Calculated properties

BaSiB<sub>2</sub>O<sub>6</sub> (P1) by DFT-r2SCAN => computed E<sub>g</sub> 6.51 eV
I-copper tungsten sulfide (I-42m) by DFT-r2SCAN => first-step O<sub>2</sub> uptake by mass 10.9 %